DFT results

* O at the Σ3 (111)[1-10] symmetric tilt grain boundary in bcc Mo, one solute atom per 0.69 nm²: r2SCAN (remark: not checked against measurements) free-surface segregation energy from an interstitial site in bulk Mo (negative if bound) (solute at its most stable site on either fracture surface) -3.52 eV